First-principles data

| Formula | Symmetry | System | Method | Remark | Surface energy [J/m2] |
|---|---|---|---|---|---|
| (10-10)-oriented TiNi2Al3 surface | P-3m1, no. 164 | slab thickness = 4.8 Å | PBE | - | 1.43 |
| (010)-oriented FeB-type ZrSi surface | - | slab thickness = 3.8 Å | PW91 | doubtful: it includes the strain energy of another functional's geometry | 1.83 |